| compound | symmetry | system | method | relative change in volume ΔV/V0 [%] |
|---|---|---|---|---|
| SrTi2HfO6 | P4/mmm | at p = 4 GPa | r2SCAN | -1.935 |
| rhombohedral graphite (C) | R-3m | at p = 8 GPa | r2SCAN+rVV10 | -11.00 |